Computed values

K2NiF4-type Ba2PbO4 was studied in PBE+D3, where its calculated smallest direct gap equals 1.847 eV. Within DFT-PBEsol, a neutral Al vacancy defect (next to 8 Al and 4 Cu) in orthorhombic Al2Cu (Pmmm) (supercell of 36 atoms) is found to have a density of states within about 0.4 eV of the Fermi level of 0.343 states/eV per atom. A neutral Te-on-Ga antisite (site 2 of 2) in defect chalcopyrite CdGa2Te4 (I-4) (35-atom cell) was studied in hybrid DFT (HSE06), where its net spin moment of the cell equals 1 μB and its largest spin moment on one atom equals 0.215 μB. a tetragonal ZrO2(100) slab (P4_2/nmc) (film 16.3 angstroms in thickness) was studied in DFT-PBE, where its surface energy equals 1.09 J/m². Experimentally, ZrO2 (tetragonal, P42/nmc) has a mean surface energy of 0.9 J/m² (nanostructure, surface enthalpy, nanocrystalline samples, area from XRD crystallite size, oxide melt solution calorimetry). Within DFT (r2SCAN), tetragonal SnPbS2 (P4/mmm) is found to have a shear modulus (Hill average) of 31.82 GPa, a Young's modulus (Hill average) of 80.76 GPa, an energy of mixing from PbS and SnS in the Fm-3m structure of 8.238 meV/atom, a Poisson's ratio (Hill average) of 0.269, a longitudinal speed of sound in a polycrystal of 3.996 km/s and a transverse speed of sound in a polycrystal of 2.246 km/s. Se7S (I4/mmm) was studied in r²SCAN+rVV10 (remark: doubtful: it includes the strain energy of another functional's geometry), where its energy of mixing from S and Se in the Cmmm structure equals 4.640 meV/atom. tetragonal Ag4CaCdN2I2 (I4/mmm) was studied in PET-OMAD-S (machine-learned potential), where its bulk modulus equals 77 GPa. The neutral O self-interstitial in tetragonal Ag2O (P4_2/nnm) (Ag-rich chemical potentials, 24 atoms per supercell, biaxial ε∥ = +1.5% in (001)) was studied in r²SCAN+D4 (remark: doubtful: it includes the strain energy of another functional's geometry), where its formation energy equals 1.27 eV. a tetragonal ordered NaBr0.5Cl0.5(110) slab (P4/mmm) (film 8.7 angstroms in thickness) was studied in PBE0@PBE, where its electron affinity equals 1.26 eV. orthorhombic TiVO4 (Pnc2) was studied in DFT (r2SCAN), where its magnetic moment equals 0.17 μB per atom. a baddeleyite-type TiO2(001) slab (P2_1/c) (film 5.0 angstroms in thickness) was studied in DFT (r2SCAN), where its electron affinity equals 4.58 eV. Experiment gives TiO2 (phase not stated) an electron affinity of 4.1 eV. Au (Fm-3m) was studied in MACE-MPA-0 (machine-learned potential), where its Poisson's ratio (Hill average) equals 0.431, its longitudinal speed of sound in a polycrystal equals 2.985 km/s, its transverse speed of sound in a polycrystal equals 1.038 km/s and its elastic Debye temperature equals 133.8 K. Experimentally, Au (Fm-3m) has a Poisson's ratio of 0.42 (fcc), a longitudinal speed of sound of 3.39 km/s, a transverse speed of sound of 1.2 km/s (approximate) and a Debye temperature of 165 K (fcc). an orthorhombic IrSbTe(100) slab (Pca2_1) (film 12.8 angstroms in thickness) was studied in HSE06@PBE, where its ionization energy equals 5.13 eV. Within PET-OMat-S (machine-learned potential), W substituting for Nb in Nb (I4/mmm) (under +1.5% of biaxial strain in the (001) plane, 1 in 32) is found to have a substitution energy of 0.00 eV. Within SevenNet-l3i5 (machine-learned potential), a scheelite-type AgReO4(001) slab (film 8.5 angstroms in thickness) is found to have a surface energy of 0.14 J/m². rhombohedral NaLiPNbS6 (R3) was studied in DFT-PBE, where its electron effective mass equals 1.26 electron masses. cubic ScGa (Pm-3m) was studied in DFT-PBE, where its lattice constant a equals 3.356 Å, its density equals 5.039 g/cm³, its mean distance to the nearest neighbour equals 2.906 Å and its shortest distance between two atoms equals 2.906 Å. A two-dimensional crystal of rhombohedral ordered In0.5Ga0.5S (R3m) (1L) was studied in PBE+D3(BJ), where its calculated band gap equals 2.01 eV. Within DFT-PBE, the (100) surface of NbSiAs (P4/nmm) (8.8 Å film) is found to have a work function of 4.49 eV. Within DFT-PBE, LiCrTiO4 (Imma) is found to have a largest spin moment on one atom of 2.829 μB. Within DFT (r2SCAN), a neutral Sb-on-P antisite in trigonal ordered InP0.5Sb0.5 (P3m1) (36-atom cell, μi = μi(pure element)) is found to have a formation energy of 0.10 eV. Within DFT-PBE, HfZr3Si4S4 (I4mm) is found to have a density of 5.620 g/cm³, a mean distance to the nearest neighbour of 2.609 Å, a lattice constant a of 5.008 Å, a lattice constant c of 16.32 Å, a mean distance from Zr to its 9 nearest neighbours of 2.756 Å and a mean distance from Hf to its 9 nearest neighbours of 2.749 Å. Within DFT-PBEsol, In2Ga3AlSb4As2 (Cm) is found to have a volume of 28.4 Å³ per atom. Within DFT-PBE, Al5PAs3Sb (Imm2) (remark: without LO-TO splitting) is found to have a highest zone-center phonon of 405 cm⁻¹.